Calculated properties

Q: What does HSE06 give for Ge on Al's site in GaAl3P4 in P-43m (an ordered alloy)?
A: The nearest-neighbor Ge-P distance (charge state +1) is 2.35 Å and the off-centre displacement of the Ge atom at charge +1 is 0.01 Å.